Computed values

| compound | space group | method | energy relative to the ordered P3 structure [meV atom⁻¹] |
|---|---|---|---|
| GeSi3O8 | #149 | PBE | -0.717 |